bare Cu(111), RuO4 adsorbed on a full inhibitor layer of 3-hexyne (bound by hexyne → C6H9* + ½ H2; 2.7 per nm²), less one molecule per cell,, 1.48 nm² cell
functional: transition-state theory on rev-vdW-DF2//r²SCAN+rVV10
remark: not checked against measurements; with estimated vibrations
k_B T² d ln k_des/dT for molecular desorption at 250 °C: 2.43 eV
log10(k_des/s⁻¹) for molecular desorption at 150 °C: -11.9
log10(k_des/s⁻¹) for molecular desorption at 250 °C: -6.4
log10(k_des/s⁻¹) for molecular desorption at 350 °C: -2.6

freestanding (010)-oriented ZrO2 thin film 6 cation layers thick, cut from the ferroelectric orthorhombic Pca2_1 phase, polar axis along c, in-plane lattice parameters relaxed, areas refer to the as-cut cell, clean surfaces
functional: r²SCAN+rVV10
remark: not checked against measurements
lower principal in-plane strain from the bulk's lattice (positive if tensile): -0.71 %
higher principal in-plane strain from the bulk's lattice (positive if tensile): 1.16 %
energy gained by relaxing the in-plane lattice: 4.6 meV per cation

amorphous indium gallium zinc oxide with an atomic ratio of In:Ga:Zn = 3:1:2, In atom (bonded to 5 O; 3.45 Å from the defect) at interstitial H (charge -1; as H on metal; nearest metals In at 1.7 Å, Ga at 2.9 Å, In at 3.0 Å, In at 3.4 Å and In at 3.4 Å)
functional: LAK on r²SCAN geometries
remark: such values missed their lab check, which had only other elements; a learned potential made the glass; usually not the lowest form at this charge
quadrupole coupling constant C_Q of ¹¹⁵In: -140 MHz

anatase TiO2 with 7 Ge for Ti in 8 formula units, one quasi-random cell, stress-free, space group P-42m, the ideal anatase cell's axes a ≤ b, single domain at 0 K and fixed strain
functional: r²SCAN+rVV10 with PBEsol's Born charges and ε∞
remark: this method missed its lab check
relative permittivity ε_r in the b direction from the D–E chord between ±1 MV/cm: 13.6
induced dielectric polarization P_ind (E ∥ b, 1 MV/cm): 1.11 μC cm⁻²
energy storage density at 1 MV/cm along b: 0.56 J/cm³

interstitial O in a stack of amorphous HfO2 between TaN(001) electrodes with 4.8 more O per nm², 9.7 Å from the electrode's outer plane at interface 1, in the amorphous HfO2, 8.0×10¹³ per cm²
functional: LAK
remark: one site in one model
q at E_F of the electrode: -2 e
number of electrons donated to the metal gate by the defect, Bader partitioning: -0.91
atoms-in-molecules (AIM) net charge on the oxygen atom: -1.35 e

a-HfO2 (6.7 OH/nm²), ethanethiol adsorbed, 10 Pa gas pressure, 1.19 nm² cell
functional: transition-state theory on rev-vdW-DF2//r²SCAN+rVV10
remark: not checked against measurements; one patch of a glass that a learned potential made
log10 θ_eq of the intact molecule at 250 °C, neglecting reactions: -5.7

transition state in the aqueous cleavage of the Zn-O bond of Zn(OH)(H2O)2-OSn(OH)3 (a cluster model of an oxide of In, Ga, Zn or Sn, such as IGZO or ITO) by water, 3 further explicit waters, in pure water, hydrolysis; at this point: Zn-O breaks
functional: ωB97M-V/SMD//B3LYP-D4
IAO-derived charge of the zinc center: 1.55 e
IAO charge q(O) of the leaving atom: -0.91 e

CuAu-I ordered InGaAs2 (space group P-4m2), Ru_Ga, chemically ordered alloy, most stable configuration at every charge state
functional: r2SCAN
remark: not checked against measurements
relaxation volume in charge state 0: -3.9 Å3
biaxial strain coefficient of the formation energy, (001) plane, tensile strain positive, charge state q = 0: -12 meV/%
formation energy change per unit tensile strain under uniaxial stress along [100] (tetragonal axes), lowest value over orientations, q = 0: -38 meV/%
upper limit over orientations of the formation energy vs. tensile strain slope, [100] uniaxial stress in the tetragonal setting, charge 0: 26 meV/%